Computed values

compound	symmetry	case	functional	remark	result
zinc blende SiC	-	Zn at the Si position (Zn_Si), net spin 1 μB at charge -1 and 0 μB at charge -2	r²SCAN + one-dimensional multiphonon theory with HSE06 coupling	from an extrapolated curve; other routes probably dominate; such values missed their lab check badly, and real capture can be far faster	direct multiphonon capture cross-section at 300 K (hole capture at charge -2) 2.6e-16 cm²
wurtzite GaN	P63mc	O on N's site next to S on N's site, net spin 1 μB at charge +1 and 0 μB at charge 0	HISS + one-dimensional multiphonon theory with HSE06 coupling	one charge is never the lowest (negative U); the pair isn't bound at some charges; one vibration describes it poorly; other routes probably dominate; near or past the s-wave limit, so it only shows fast capture; such values missed their lab check badly, and real capture can be far faster	direct multiphonon capture cross-section at 300 K (electron capture at charge +1) 3.5e-13 cm²
bixbyite In2O3	Ia-3	Hg at the In position (Hg_In), on the In site with 6 O neighbours at a mean 2.19 Å, net spin 1 μB at charge 0 and 0 μB at charge -1	HSE06 + one-dimensional multiphonon theory	the host also self-traps holes; from an extrapolated curve; other routes probably dominate; such values missed their lab check badly, and real capture can be far faster	direct multiphonon capture cross-section at 300 K (hole capture at charge -1) 2.7e-16 cm²; direct multiphonon capture cross-section at 150 K (hole capture at charge -1) 1.8e-16 cm²; direct multiphonon capture cross-section at 450 K (hole capture at charge -1) 5.3e-16 cm²; direct multiphonon capture coefficient at 300 K (hole capture at charge -1) 1.4e-09 cm³/s; activation energy of the capture cross-section near 300 K (hole capture at charge -1) 0.04 eV
rutile TiO2	P42/mnm	Ir at the Ti position (Ir_Ti), net spin 1 μB at charge 0 and 0 μB at charge -1	HISS + one-dimensional multiphonon theory with HSE06 coupling	depends on the cell's size; the host also self-traps holes; other routes probably dominate; such values missed their lab check badly, and real capture can be far faster	direct multiphonon capture cross-section at 300 K (hole capture at charge -1) 4e-22 cm²